Calculated properties

formula, space group, system, method, remark, result
"dissociative electron ionisation of an isolated MnH2 molecule giving neutral MnH, H⁺ and 2 outgoing electrons", -, -, r2SCAN-D4//ωB97X-D3(BJ), not checked against measurements; a ground state's spin is unsure, thermochemical threshold at 0 K 16.53 eV
amorphous In-Ga-Zn-O (In:Ga:Zn = 2:1:3), -, "Zn atom (neighbours O at 1.91, 1.98, 2.02 and 2.09 Å; H at 1.83 Å; nearest metal Zn at 2.87 Å; 1.83 Å from the defect) at interstitial H (charge 0; as H on metal; nearest metals Zn at 1.8 Å, Zn at 1.9 Å, Zn at 2.6 Å, Ga at 2.6 Å and Zn at 3.0 Å)", r2SCAN, a learned potential made the glass; the structure isn't a minimum in HSE06; the isotropic part lacks core polarization; this form is never the stable one in HSE06, ⁶⁷Zn isotropic hyperfine parameter A_iso -23.3 MHz; principal ⁶⁷Zn HFCC (smallest in magnitude) -9.3 MHz; ⁶⁷Zn hyperfine tensor eigenvalue of second-largest magnitude -26.9 MHz; principal value of A(⁶⁷Zn) with the largest magnitude -33.8 MHz
Ga adatom on suspended single-layer 1H-MoS2 with a single Nb_Mo substitution, -, "adsorption configuration, supercell of 81 atoms excluding the adatom", r2SCAN+rVV10, -, energy of the highest occupied state referenced to the atom-side vacuum level -5.85 eV; ε_LUMO relative to E_vac on the atom's side -4.11 eV
clean (111) surface of copper, -, "surface Cu atom (bonded to 9 Cu, and to C of the adsorbate; 0.1 Å above the adsorbate-free surface's top heavy atom; one of 2 alike) beside intact adsorbed tricarbonyl(1,3-cyclohexadiene)ruthenium, adsorbed at a surface density of 1.14 × 10¹⁴ per cm²", r2SCAN ΔSCF on r2SCAN+rVV10 geometries, "its lab check passed, but had no case like this; at best metastable, as a reacted form is lower", BE(Cu 2p3/2) relative to the Fermi edge with single-line experimental calibration 933.28 eV; E_B(Cu 2p3/2) − E_B(substrate Cu 2p3/2) 0.48 eV; initial-state contribution to the Cu 2p3/2 core-level shift relative to the substrate peak 0.65 eV; relaxation contribution to the Cu 2p3/2 chemical shift with respect to the substrate peak -0.17 eV
amorphous TiO2 with 4.1 OH per nm², -, "reaction C6H6N* + H2 → aniline + H* at a full inhibitor layer of aniline (bound by aniline + OH* → C6H6N* + H2O; 2.7 per nm²), 1.46 nm² cell, gas at 10 Pa", transition-state theory on r2SCAN+rVV10, this method missed its lab check on layers' densities and losses; one patch of a glass that a learned potential made, "base-10 logarithm of the per-site net rate in s⁻¹ at 150 °C, assuming no competing reactions -10.9; base-10 logarithm of the per-site net rate in s⁻¹ at 250 °C, assuming no competing reactions -7.8; base-10 logarithm of the per-site net rate in s⁻¹ at 350 °C, assuming no competing reactions -6.1; base-10 logarithm of the per-site net rate in s⁻¹ at 450 °C, assuming no competing reactions -4.9"
amorphous InGaZnO4 with a low mass density of 4.75 g cm⁻³, -, "Zn atom (bonded to 4 O; 3.49 Å from the defect) at interstitial H (charge +1; as a hydroxyl; nearest metals Ga at 2.5 Å, In at 2.8 Å, In at 2.9 Å, In at 3.0 Å and In at 3.0 Å)", HSE06 on r2SCAN geometries, such values missed their lab check; a learned potential made the glass; includes a lasting rearrangement of the glass, QCC C_Q for Zn-67 17.0 MHz
pristine p(2×2)-reconstructed Si(100) with buckled dimers, -, "C atom (bonded to 3 H and N; one of 8 alike) of intact adsorbed Ti(NMe2)4, adsorbed at a surface density of 0.85 × 10¹⁴ per cm²", r2SCAN+rVV10, "partly dissociated, with a bond stretched by over 18%", length of the shortest carbon–hydrogen bond 1.09 Å; length of the longest carbon–hydrogen bond 1.10 Å; carbon–nitrogen bond length 1.48 Å; z coordinate relative to the highest non-hydrogen atom of the slab without adsorbate 1.5 Å
zinc blende GaN with Mg on 25% of the cation sites and Si on 25% of the cation sites, -, "stress-free, one quasi-random Ga24Mg12Si12N48 cell", LDA, not checked against measurements, ΔE vs. wurtzite (B4) 24.0 meV per formula unit
unsupported (001) nanosheet comprising 6 cationic layers of antipolar Pbca-ZrO2, -, "indexed with a = 10.1 Å, b = 5.3 Å, c = 5.1 Å, coverage of 2 H2O per 53 Å² on each surface", r2SCAN+rVV10, not checked against measurements; sensitive to the arrangement of H; the k-mesh can miss a band edge, ionization energy averaged over both surfaces 6.42 eV; χ (mean of both faces) 1.99 eV; calculated band gap (counting any surface states) 4.43 eV
"iridium (111) surface, bare before adsorption, with 11.8 × 10¹⁴ I atoms/cm² adsorbed", -, in-plane supercell area: 0.76 nm2, rev-vdW-DF2//r2SCAN+rVV10, "a rebuilt layer, which a real surface needn't reach; r2SCAN+rVV10 missed its lab check on level shifts", electron work function 6.18 eV; ΔΦ relative to the unmodified surface 0.41 eV
zinc-blende GeSi, F-43m, "In incorporated on the Ge sublattice (In_Ge), ordered model, q = -1", PBEsol, -, isotropic on-site force constant of In 10.4 eV/Å²
"initially adsorbate-free monoclinic HfO2(001) (restructured, HCl uptake of 0.9 molecules nm⁻²)", -, "reaction HCl(g) → HCl(surface, split or whole), in-plane supercell area: 1.05 nm2", r2SCAN+rVV10, not checked against measurements, mean differential reaction energy over the range from zero to this coverage -2.93 eV